First-principles data

Cu2MgMn2O6 (C2/m) by r2SCAN+U → total magnetic moment per atom 0.5 Bohr magnetons per atom